Computed values

| Compound | Symmetry | Case | Method | Remark | Result |
|---|---|---|---|---|---|
| Si | - | interstitial Re, spin-polarized, total moment 1 μB at charge state 0 and 2 μB at charge state -1 | r2SCAN + one-dimensional multiphonon theory with HSE06 coupling | the spin is unsure; such values missed their lab check badly, and real capture can be far faster | electron trapping cross-section at room temperature, direct multiphonon mechanism, trap charge 0 before capture 3.3e-16 cm² |
| β-Si<sub>3</sub>N<sub>4</sub> | - | interstitial H, M<sub>tot</sub> = 1 μ_B at q = 0, M<sub>tot</sub> = 0 μ_B at q = -1, metastable state at q = -1 | HSE06 + one-dimensional multiphonon theory | one charge is never the lowest (negative U); one vibration describes it poorly; from an extrapolated curve; other routes probably dominate; near or past the s-wave limit, so it only shows fast capture; depends on where the coupling is taken; such values missed their lab check badly, and real capture can be far faster | direct non-radiative multiphonon capture cross-section for holes at room temperature, defect initially in charge state -1 6.8e-15 cm²; direct non-radiative multiphonon capture cross-section for holes at 150 K, defect initially in charge state -1 1.3e-14 cm²; direct non-radiative multiphonon capture cross-section for holes at 450 K, defect initially in charge state -1 5.2e-15 cm²; nonradiative hole capture coefficient at room temperature, direct multiphonon emission, for a centre initially in charge state -1 7.8e-08 cm³/s; thermal activation energy of σ<sub>p</sub> near 300 K, hole capture by the defect in charge state -1 -0.02 eV |
| monoclinic HfO2 | P21/c | As on O's site, on the O site with 4 Hf neighbours at a mean 2.20 Å, net spin 0 μB at charge +3 and 1 μB at charge +2, in a metastable form at charge +2 | HISS + one-dimensional multiphonon theory with HSE06 coupling | it has rearranged away from the named sites; one charge is never the lowest (negative U); from an extrapolated curve; near or past the s-wave limit, so it only shows fast capture; such values missed their lab check badly, and real capture can be far faster | electron trapping cross-section at room temperature, direct multiphonon mechanism, trap charge +3 before capture 3e-14 cm² |
| InGaZnO<sub>4</sub> | P2/m | O monovacancy complexed with Mg at the Zn position, cation-ordered cell, O site with 3 In + 1 Zn neighbours and average bond length 2.12 Å, M = 0 μB at charge +2, M = 1 μB at charge +1 | r2SCAN + one-dimensional multiphonon theory with HSE06 coupling | one charge is never the lowest (negative U); the pair isn't bound at some charges; from an extrapolated curve; near or past the s-wave limit, so it only shows fast capture; such values missed their lab check badly, and real capture can be far faster | electron trapping cross-section at room temperature, direct multiphonon mechanism, trap charge +2 before capture 7.9e-14 cm² |
| monoclinic ZrO<sub>2</sub> | P2<sub>1</sub>/c | Os at the Zr position, M<sub>tot</sub> = 1 μ_B at q = -3, M<sub>tot</sub> = 0 μ_B at q = -4, metastable state at q = -4 | DD-r2SCAN + one-dimensional multiphonon theory with HSE06 coupling | one charge is never the lowest (negative U); it has rearranged away from the named sites; the repulsion is overstated; such values missed their lab check badly, and real capture can be far faster | electron trapping cross-section at room temperature, direct multiphonon mechanism, trap charge -3 before capture 5.2e-21 cm² |
| AlN | - | C at the N position, spin-polarized, total moment 1 μB at charge state 0 and 0 μB at charge state -1 | HISS + one-dimensional multiphonon theory with HSE06 coupling | this level is far from its measurements; from an extrapolated curve; other routes probably dominate; near or past the s-wave limit, so it only shows fast capture; such values missed their lab check badly, and real capture can be far faster | direct non-radiative multiphonon capture cross-section for holes at room temperature, defect initially in charge state -1 5.2e-17 cm² |
| HfZrO<sub>4</sub> | Pc | Ga at the Hf position, spin-polarized, total moment 1 μB at charge state 0 and 0 μB at charge state -1 | DD-r2SCAN + one-dimensional multiphonon theory with HSE06 coupling | the same atoms are lower as another defect; the host also self-traps holes; from an extrapolated curve; near or past the s-wave limit, so it only shows fast capture; such values missed their lab check badly, and real capture can be far faster | direct non-radiative multiphonon capture cross-section for holes at room temperature, defect initially in charge state -1 3.5e-13 cm² |
| 4H-SiC | - | interstitial H complexed with interstitial H, spin-polarized, total moment 1 μB at charge state -1 and 0 μB at charge state -2 | HSE06 + one-dimensional multiphonon theory | one charge is never the lowest (negative U); the pair isn't bound at some charges; the carrier changes its orbital on the way; such values missed their lab check badly, and real capture can be far faster | electron trapping cross-section at room temperature, direct multiphonon mechanism, trap charge -1 before capture 2e-18 cm²; electron trapping cross-section at 150 K, direct multiphonon mechanism, trap charge -1 before capture 3.8e-19 cm²; electron trapping cross-section at 450 K, direct multiphonon mechanism, trap charge -1 before capture 5.8e-18 cm²; nonradiative electron capture coefficient at room temperature, direct multiphonon emission, for a center initially in charge state -1 3.8e-11 cm³/s; local Arrhenius activation energy of the electron-capture cross-section σ<sub>n</sub> at about 300 K, trap charge -1 before capture 0.07 eV |
| GaN | - | N monovacancy complexed with a Ga monovacancy, spin-polarized, total moment 1 μB at charge state -1 and 0 μB at charge state -2 | HSE06 + one-dimensional multiphonon theory | the carrier changes its orbital on the way; such values missed their lab check badly, and real capture can be far faster | electron trapping cross-section at room temperature, direct multiphonon mechanism, trap charge -1 before capture 5.3e-20 cm²; electron trapping cross-section at 150 K, direct multiphonon mechanism, trap charge -1 before capture 6.1e-21 cm²; electron trapping cross-section at 450 K, direct multiphonon mechanism, trap charge -1 before capture 2.2e-19 cm²; nonradiative electron capture coefficient at room temperature, direct multiphonon emission, for a center initially in charge state -1 1.4e-12 cm³/s; local Arrhenius activation energy of the electron-capture cross-section σ<sub>n</sub> at about 300 K, trap charge -1 before capture 0.09 eV |
| diamond-cubic Ge | Fd-3m | Bi on Ge's site next to a vacancy of Ge, net spin 1 μB at charge -2 and 0 μB at charge -3 | DD-r2SCAN + one-dimensional multiphonon theory with HSE06 coupling | depends on the cell's size; other routes probably dominate; such values missed their lab check badly, and real capture can be far faster | electron trapping cross-section at room temperature, direct multiphonon mechanism, trap charge -2 before capture 1.7e-17 cm² |
| cubic Y2O3 | Ia-3 | vacancy of O, net spin 0 μB at charge 0 and 1 μB at charge -1 | HISS + one-dimensional multiphonon theory with HSE06 coupling | depends on where the coupling is taken; such values missed their lab check badly, and real capture can be far faster | electron trapping cross-section at room temperature, direct multiphonon mechanism, trap charge 0 before capture 2.1e-18 cm² |
| quartz (SiO<sub>2</sub>) | P3<sub>2</sub>21 | C at the Si position, spin-polarized, total moment 1 μB at charge state +1 and 0 μB at charge state 0 | HSE06 + one-dimensional multiphonon theory | one vibration describes it poorly; from an extrapolated curve; near or past the s-wave limit, so it only shows fast capture; such values missed their lab check badly, and real capture can be far faster | direct non-radiative multiphonon capture cross-section for holes at room temperature, defect initially in charge state 0 1.8e-22 cm²; direct non-radiative multiphonon capture cross-section for holes at 450 K, defect initially in charge state 0 4.4e-20 cm²; nonradiative hole capture coefficient at room temperature, direct multiphonon emission, for a centre initially in charge state 0 1e-15 cm³/s; thermal activation energy of σ<sub>p</sub> near 300 K, hole capture by the defect in charge state 0 0.41 eV |
| α-Al<sub>2</sub>O<sub>3</sub> | - | interstitial Rh, M<sub>tot</sub> = 0 μ_B at q = +3, M<sub>tot</sub> = 1 μ_B at q = +2, metastable state at q = +2 | r2SCAN + one-dimensional multiphonon theory with HSE06 coupling | from an extrapolated curve; other routes probably dominate; such values missed their lab check badly, and real capture can be far faster | electron trapping cross-section at room temperature, direct multiphonon mechanism, trap charge +3 before capture 1.4e-21 cm² |
| Si2N2O | Cmc21 | vacancy of N, net spin 0 μB at charge +1 and 1 μB at charge 0 | HSE06 + one-dimensional multiphonon theory | the same atoms are lower as another defect; depends on where the coupling is taken; such values missed their lab check badly, and real capture can be far faster | direct non-radiative multiphonon capture cross-section for holes at room temperature, defect initially in charge state 0 3.6e-21 cm²; direct non-radiative multiphonon capture cross-section for holes at 150 K, defect initially in charge state 0 1.3e-21 cm²; direct non-radiative multiphonon capture cross-section for holes at 450 K, defect initially in charge state 0 1.2e-20 cm²; nonradiative hole capture coefficient at room temperature, direct multiphonon emission, for a centre initially in charge state 0 2.7e-14 cm³/s; thermal activation energy of σ<sub>p</sub> near 300 K, hole capture by the defect in charge state 0 0.06 eV |